Simulation summary

We ran r2SCAN on HSE06 geometries on a Co-for-Ti substitution in rutile titanium dioxide in #136 (charge +1, spin 1, about C1 symmetry, nucleus: O with 3 Ti at 1.90 to 2.02 Å, 2.83 Å from the atom with the most spin) (remark: this charge is never the stable one; in a test radical the isotropic part was over 25% off the all-electron value) and found that its isotropic ¹⁷O hyperfine coupling a is -1.61 MHz and its axial ¹⁷O hyperfine coupling b (A∥ = a + 2b) is -1.63 MHz.
When an O atom (bonded to 4 Zn at 1.95 to 2.02 Å) in non-crystalline In-Zn oxide of metal composition In:Zn = 1:2 (defect-free quenched configuration #4) is calculated with LAK on r2SCAN geometries (remark: such values missed their lab check; a learned potential made the glass), the quadrupole coupling C_Q of ¹⁷O is -2.39 MHz.
When a bilayer of boron phosphide on MoSSe (Se-Mo-S from the bottom) midway between AbA Ba and AbA Cb stacking (sites lettered from the bottom, anions in capitals, strained to a common lattice) is calculated with r2SCAN+rVV10 (remark: not checked against measurements), the energy relative to AbA Ba stacking is -4.82 meV per unit cell, the interlayer spacing between the facing atomic planes is 3.487 Å and the electrostatic potential step (vacuum above minus below) is -573.8 mV.
We ran LAK on r2SCAN geometries on an O atom (bonded to 3 Ga; 3.19 Å from the defect) at interstitial H (charge +1; as a hydroxyl; nearest metals Ga at 2.4 Å, Ga at 2.4 Å, Ga at 2.5 Å, Ga at 2.5 Å and Ga at 2.6 Å) in glassy Ga₂O₃ (remark: such values missed their lab check; a learned potential made the glass) and found that its quadrupole coupling C_Q of ¹⁷O is 4.70 MHz.
We ran TASK on C on O's site near the interface of amorphous Al2O3 on amorphous InGaZnO4 (1.2 Å into the amorphous InGaZnO4 from interface 1) (remark: one site in one model; the glass itself may hold the carrier; includes a wider rearrangement of the stack; an unsure charge correction; its depth differs with its charge; the same calculation in HSE06 missed its lab check) and found that its transition level above valence band of amorphous InGaZnO4 (+6/+4) is 1.59 eV.
We ran HISS on an O vacancy with added H and F near the interface of amorphous HfO2 on amorphous SiO2 (0.3 Å into the amorphous HfO2 from interface 1) (remark: one site in one model; a lower structure may be missing; not checked against measurements) and found that its binding energy (positive if bound) relative to a free H atom and a free F atom (charge +2 before and after) is 7.83 eV, its binding energy (positive if bound) relative to a free H atom and a free F atom (Fermi level at the VBM of amorphous HfO2) is 7.83 eV and its binding energy (positive if bound) relative to a free H atom and a free F atom (Fermi level at mid-gap of amorphous HfO2) is 7.83 eV.
We ran LAK on r2SCAN geometries on an O atom (bonded to 1 In and 2 Ga at 1.85 to 2.30 Å) in non-crystalline In-Ga oxide of metal composition In:Ga = 1:2 (defect-free quenched configuration #3) (remark: such values missed their lab check; a learned potential made the glass) and found that its quadrupole coupling C_Q of ¹⁷O is 5.75 MHz.
We ran r2SCAN+rVV10 on Ti-substituted Pca2₁ HfO₂, 6.25% of cation sites (biaxially strained (+2%) (001) film, single Hf₃₀Ti₂O₆₄ SQS, coherent polarization reversal, O-crossing path through Pbcm (cation planes traversed)) and found that its mean travel of the anions relative to the cations is 0.752 Å and its effective charge of an anion over its travel is -2.09 e.
We ran r2SCAN meta-GGA on Al on La's site next to interstitial H in hexagonal La2O3 in P-3m1 (charge -1, Cs symmetry, local vibrational mode: the 4th highest of 7, mainly a stretch of O-Al) (remark: its lab check passed, but had no case like this) and found that its isotope shift of the harmonic wavenumber (¹⁸O in place of ¹⁶O at an O 1.78 Å from the defect's Al) is -12.0 cm-1.
When V_O–S complex near the a-Al₂O₃/a-In₃GaZn₂O₈ interface (d_int = 0.4 Å (in a-Al₂O₃, from interface #1)) is calculated with TASK (remark: one site in one model; a metastable level in HSE06; the glass itself may hold the carrier; the passivant doesn't stay bonded at the defect; includes a wider rearrangement of the stack; its depth differs with its charge; the same calculation in HSE06 missed its lab check), the transition level above valence band of amorphous In3GaZn2O8 (+6/+5) is 0.58 eV.
We ran CCSD(T)//ωB97X-D3(BJ) on the reaction of InF₃ with SiHCl₃ to form In(SiCl₃)F₂ and HF in the gas phase (remark: not checked against measurements; its basis overbinds saddles with such heavy atoms, so the barrier is probably too low) and found that its activation enthalpy at 298 K (from separated reactants, singlet path) is 88.0 kJ/mol.
We ran r2SCAN with half a core hole on an O atom (neighbours Zn at 1.99 Å (which has 4 O), In at 2.15 Å (6 O), In at 2.19 Å (5 O), Zn at 2.23 Å (5 O)) in amorphous mixed oxide of indium, gallium and zinc in the atomic proportions 2:1:3 (melt-quench model no. 5, without defects, 1 eV smearing, energy calibration from the experimental ZnO peak position) (remark: such values missed their lab check; a learned potential made the glass) and found that its onset of the O K-edge absorption (where the cross-section reaches 0.25 Mb) is 531.29 eV, its centroid of the O K-edge absorption (over 528 to 548 eV) is 538.32 eV, its peak energy of the O K-edge absorption (1st of 3 peaks) is 534.1 eV, its peak energy of the O K-edge absorption (2nd of 3 peaks) is 537.5 eV and its peak energy of the O K-edge absorption (3rd of 3 peaks) is 539.3 eV.
We ran HSE06 hybrid DFT on Ti on Mg's site next to a vacancy of Mg in MgO in Fm-3m (charge +2, spin 1, about C2v symmetry, nucleus: O with 6 Mg at 2.08 to 2.14 Å, 2.94 Å from the atom with the most spin, mean of 2 alike) (remark: HSE06, which gave the structure, may spread the hole too far) and found that its net p spin on the atom (in its PAW sphere) is 0.026 electrons.
When the reaction N2H4 → NHNH2* + H* (dissociative adsorption) on uncovered InP(110) surface (in-plane supercell area 1.47 nm²) is calculated with ωB97M-V//r2SCAN+rVV10 (remark: not checked against measurements), the adsorption energy before reaction (negative if bound) is -1.33 eV, the reaction energy (from the separated reactants to the product) is -0.65 eV and the reaction energy (from the separated reactants to the product, at the best site found) is -0.73 eV.
We ran r2SCAN meta-GGA on P on Si's site with added H near the interface of HfO2/SiO2 on Si(001) (3.1 Å beneath the top (001) surface of Si in contact with SiO₂, interface 1) (remark: one site in one model; the passivant doesn't stay bonded at the defect; not checked against measurements) and found that its binding energy (positive if bound) relative to a free H atom (Fermi level at the VBM of Si) is 1.13 eV, its binding energy (positive if bound) relative to a free H atom (Fermi level at mid-gap of Si) is 1.51 eV and its binding energy (positive if bound) relative to a free H atom (Fermi level at the CBM of Si) is 1.88 eV.
When diffusion of the interstitial H along the coincidence interface of Si-terminated NiSi2(111) with Ti-terminated TiN(111) (coincidence-site match of 7:12 surface cells, θ = 10.9°, TiN strain -2.8%, -2.8%) is calculated with GGA-PBEsol (remark: the same calculation in r2SCAN missed its lab check; an idealized interface), the segregation energy from the same defect in bulk NiSi2 (negative if bound) is -1.75 eV.